[B2GP-PLYP-D3(BJ)//ωB97X-D3(BJ)] gaseous AlBr3, name: aluminium tribromide (remark: not checked against measurements): vertical electron affinity = 0.27 eV, adiabatic electron affinity = 1.50 eV, anion vertical detachment energy = 2.66 eV
[B2GP-PLYP-D3(BJ)//ωB97X-D3(BJ)] gaseous MoO2Cl(OEt), name: chloro(ethoxo)dioxomolybdenum (remark: not checked against measurements): vertical electron affinity = 0.61 eV, adiabatic electron affinity = 1.67 eV, anion vertical detachment energy = 2.25 eV
[B2GP-PLYP-D3(BJ)//ωB97X-D3(BJ)] gaseous CaI2, name: calcium diiodide (remark: not checked against measurements; probably a little low, as the bonds to iodine come out too short): vertical electron affinity = 0.99 eV, anion vertical detachment energy = 1.46 eV
[B2GP-PLYP-D3(BJ)//ωB97X-D3(BJ)] gaseous TiCl(OEt), name: chloro(ethoxo)titanium (remark: not checked against measurements; spin-contaminated): vertical electron affinity = 0.72 eV, adiabatic electron affinity = 0.75 eV, anion vertical detachment energy = 0.79 eV
[B2GP-PLYP-D3(BJ)//ωB97X-D3(BJ)] gaseous CoOCl, name: chlorooxocobalt (remark: not checked against measurements): vertical electron affinity = 2.52 eV, adiabatic electron affinity = 2.53 eV, anion vertical detachment energy = 2.60 eV
[ωB97M-V//ωB97X-D3(BJ)] gaseous GaFI, name: fluoroiodogallium (remark: not checked against measurements; probably a little low, as the bonds to iodine come out too short): vertical electron affinity = 2.46 eV, anion vertical detachment energy = 3.42 eV
[ωB97M-V//ωB97X-D3(BJ)] gaseous Ta(NtBu), name: (tert-butylimido)tantalum (remark: not checked against measurements): vertical electron affinity = 0.29 eV, adiabatic electron affinity = 0.41 eV, anion vertical detachment energy = 0.51 eV
[B2GP-PLYP-D3(BJ)//ωB97X-D3(BJ)] gaseous ZrClI, name: chloroiodozirconium (remark: not checked against measurements; probably a little low, as the bonds to iodine come out too short): vertical electron affinity = 1.38 eV
[ωB97M-V//ωB97X-D3(BJ)] gaseous GeBr3I, name: tribromoiodogermane (remark: not checked against measurements; probably a little low, as the bonds to iodine come out too short): vertical electron affinity = 1.42 eV, anion vertical detachment energy = 3.35 eV
[PBE0-D3(BJ)//ωB97X-D3(BJ)] gaseous SbI, name: antimony monoiodide (remark: not checked against measurements; probably a little low, as the bonds to iodine come out too short): vertical electron affinity = 1.49 eV, anion vertical detachment energy = 1.64 eV
[B2GP-PLYP-D3(BJ)//ωB97X-D3(BJ)] gaseous SnBrI, name: bromoiodotin (remark: not checked against measurements; probably a little low, as the bonds to iodine come out too short): vertical electron affinity = 1.50 eV, anion vertical detachment energy = 1.81 eV
[CCSD(T)//ωB97X-D3(BJ)] gaseous TaI2, name: tantalum diiodide (remark: not checked against measurements; a ground state's spin is unsure; probably a little low, as the bonds to iodine come out too short): vertical electron affinity = 1.78 eV, anion vertical detachment energy = 1.87 eV
[ωB97M-V//ωB97X-D3(BJ)] gaseous MoI, name: molybdenum monoiodide (remark: not checked against measurements; probably a little low, as the bonds to iodine come out too short): vertical electron affinity = 1.18 eV, anion vertical detachment energy = 1.44 eV
[ωB97M-V//ωB97X-D3(BJ)] gaseous AlF2Br, name: bromodifluoroaluminium (remark: not checked against measurements): vertical electron affinity = 0.16 eV, adiabatic electron affinity = 1.07 eV, anion vertical detachment energy = 2.28 eV
[CCSD(T)//ωB97X-D3(BJ)] gaseous LaI3, name: lanthanum triiodide (remark: not checked against measurements; probably a little low, as the bonds to iodine come out too short): vertical electron affinity = 1.70 eV, anion vertical detachment energy = 1.87 eV
[PBE0-D3(BJ)//ωB97X-D3(BJ)] gaseous MnI, name: manganese monoiodide (remark: not checked against measurements; probably a little low, as the bonds to iodine come out too short): vertical electron affinity = 1.24 eV, anion vertical detachment energy = 1.58 eV
[B2GP-PLYP-D3(BJ)//ωB97X-D3(BJ)] gaseous TiCpMe, name: (cyclopentadienyl)(methyl)titanium (remark: not checked against measurements; an electronic state is unsure): vertical electron affinity = -0.29 eV
[B2GP-PLYP-D3(BJ)//ωB97X-D3(BJ)] gaseous ZrO, name: zirconium monoxide (remark: not checked against measurements; a ground state's spin is unsure): vertical electron affinity = 1.00 eV, adiabatic electron affinity = 1.08 eV
[CCSD(T)//ωB97X-D3(BJ)] gaseous PtBr(CO), name: bromo(carbonyl)platinum (remark: not checked against measurements; includes a large, rough spin-orbit shift): vertical electron affinity = 3.57 eV, adiabatic electron affinity = 3.77 eV
[ωB97M-V//ωB97X-D3(BJ)] gaseous MnS, name: manganese monosulfide (remark: not checked against measurements): vertical electron affinity = 1.68 eV
[CCSD(T)//ωB97X-D3(BJ)] gaseous MnO3, name: manganese trioxide (remark: not checked against measurements; spin-contaminated): vertical electron affinity = 3.68 eV, adiabatic electron affinity = 3.85 eV
[B2GP-PLYP-D3(BJ)//ωB97X-D3(BJ)] gaseous MoSF, name: fluorosulfidomolybdenum (remark: not checked against measurements): vertical electron affinity = 1.53 eV
[B2GP-PLYP-D3(BJ)//ωB97X-D3(BJ)] gaseous CuI2, name: copper diiodide (remark: not checked against measurements; the double hybrid and the other functionals disagree; probably a little low, as the bonds to iodine come out too short): vertical electron affinity = 5.01 eV
[PBE0-D3(BJ)//ωB97X-D3(BJ)] gaseous PhNO2, name: nitrobenzene (remark: not checked against measurements): vertical electron affinity = 0.74 eV, anion vertical detachment energy = 1.43 eV
[r2SCAN-D4//ωB97X-D3(BJ)] gaseous CrOCl4, name: tetrachlorooxochromium (remark: not checked against measurements; the double hybrid and the other functionals disagree; not a one-electron transition, so may not be a spectrum's first strong band): vertical electron affinity = 3.99 eV
[PBE0-D3(BJ)//ωB97X-D3(BJ)] gaseous SiFCl, name: chlorofluorosilylene (remark: not checked against measurements): vertical electron affinity = 0.68 eV, anion vertical detachment energy = 1.13 eV
[B2GP-PLYP-D3(BJ)//ωB97X-D3(BJ)] gaseous TaCl(NH2), name: amidochlorotantalum (remark: not checked against measurements; a ground state's spin is unsure; spin-contaminated): vertical electron affinity = 0.73 eV
[CCSD(T)//ωB97X-D3(BJ)] gaseous FeI(CO), name: carbonyliodoiron (remark: not checked against measurements; probably a little low, as the bonds to iodine come out too short): vertical electron affinity = 1.45 eV, anion vertical detachment energy = 1.80 eV
[CCSD(T)//ωB97X-D3(BJ)] gaseous VOCl2, name: dichlorooxovanadium (remark: not checked against measurements): vertical electron affinity = 2.35 eV, adiabatic electron affinity = 2.71 eV, anion vertical detachment energy = 3.04 eV
[B2GP-PLYP-D3(BJ)//ωB97X-D3(BJ)] gaseous TiOI, name: iodooxotitanium (remark: not checked against measurements; not a one-electron transition, so may not be a spectrum's first strong band; probably a little low, as the bonds to iodine come out too short): vertical electron affinity = 1.36 eV
[PBE0-D3(BJ)//ωB97X-D3(BJ)] gaseous Ni(OH)(acac), name: (acetylacetonato)(hydroxo)nickel (remark: not checked against measurements; the double hybrid and the other functionals disagree): vertical electron affinity = 0.78 eV
[ωB97M-V//ωB97X-D3(BJ)] gaseous PdO2, name: palladium dioxide (remark: not checked against measurements; a ground state's spin is unsure; spin-contaminated; not a one-electron transition, so may not be a spectrum's first strong band): vertical electron affinity = 2.98 eV